DFT results

compound & symmetry & case & theory & remark & lowest ω_opt(Γ) (< 0 if imaginary) [cm-1] \\
\hline
TaCo2Ni & P4/mmm & - & DFT-r2SCAN & - & 162.9 \\
Fe5Al2 & R-3m & - & DFT-r2SCAN & - & 149.5 \\
Ru3Pt2Ni & P4/mmm & +1.5% biaxial strain in the (100) plane & DFT (LDA) & - & 82.69 \\
GaAl3N2As2 & Cm & - & MACE-MPA-0 (machine-learned potential) & doubtful: it relaxed to a cell whose proportions differ from the given one's by over 8% & 67.17 \\